{"compound": "cubic CuNi", "space_group": "#221", "system": "on the lattice of IrCu", "method": "GGA-PBEsol", "density of states within about 0.2 eV of the Fermi energy [states/eV per atom]": 1.818, "mean carrier speed at the Fermi energy [10⁵ m/s]": 1.677, "near-EF spin polarization [%]": -50.49, "maximum site-projected spin moment [μ_B]": 0.207}
{"compound": "trigonal HfSe4Ta", "space_group": "#164", "system": "on the lattice of TaPtSe4", "method": "rev-vdW-DF2", "density of states within about 0.2 eV of the Fermi energy [states/eV per atom]": 0.431}
{"compound": "tetragonal Co2CuW", "space_group": "#139", "method": "HSE", "density of states within about 0.2 eV of the Fermi energy [states/eV per atom]": 0.391, "mean carrier speed at the Fermi energy [10⁵ m/s]": 5.571}
{"compound": "PtCu3", "space_group": "P4/nmm", "method": "rSCAN", "density of states within about 0.2 eV of the Fermi energy [states/eV per atom]": 0.440}
{"compound": "hexagonal Co2In4Y3", "space_group": "#174", "method": "r²SCAN", "density of states within about 0.2 eV of the Fermi energy [states/eV per atom]": 0.775}
{"compound": "Gd2Co2B3C", "space_group": "P1", "system": "at 6 GPa", "method": "HSEsol", "density of states within about 0.2 eV of the Fermi energy [states/eV per atom]": 0.270, "near-EF spin polarization [%]": 11.80, "maximum site-projected spin moment [μ_B]": 7.022}
{"compound": "Pt5Cu3", "space_group": "Cmmm", "method": "HSE", "density of states within about 0.2 eV of the Fermi energy [states/eV per atom]": 0.619, "Hill shear modulus [GPa]": 64.30, "Young's modulus E in the Hill approximation [GPa]": 175.4, "polycrystalline Poisson's ratio ν (Hill average)": 0.364, "longitudinal wave velocity of the polycrystalline aggregate [km/s]": 4.174, "transverse sound velocity vt of the polycrystalline aggregate [km/s]": 1.931}
{"compound": "SrAuZnAs2", "space_group": "I-4m2", "method": "LDA", "density of states within about 0.2 eV of the Fermi energy [states/eV per atom]": 0.336}